Calculated properties

| formula | system | theory | remark | result |
|---|---|---|---|---|
| hafnon (HfSiO4) | Si-N pair (Si_{Hf}–N_{O}), charge +1, atom: O with 1 N at 1.52 Å, 1 Si at 1.70 Å and 1 Hf at 2.29 Å, 1.5 Å from the defect | r2SCAN ΔSCF | such values missed their lab check | binding-energy shift of the O 1s photoemission peak from its position in the defect-free material 2.18 eV; initial-state contribution to the O 1s core-level shift relative to the perfect crystal 2.36 eV; final-state contribution to the O 1s core-level shift relative to the perfect crystal -0.18 eV |
| amorphous ternary oxide containing indium and gallium in a mole ratio of 1 to 5 | O atom (neighbours Ga at 1.86 Å (which has 4 O), Ga at 1.92 Å (3 O), Ga at 1.98 Å (5 O); 2.4 Å from the defect) at an O vacancy (charge 0; the missing O was bonded to 1 In and 2 Ga; nearest metals In at 1.4 Å, Ga at 1.5 Å, Ga at 2.5 Å, In at 3.4 Å and Ga at 3.6 Å) | LAK ΔSCF on r2SCAN geometries | not checked against measurements; a learned potential made the glass | O 1s chemical shift in binding energy, referenced to the average of all O sites in the defect-free film 0.10 eV |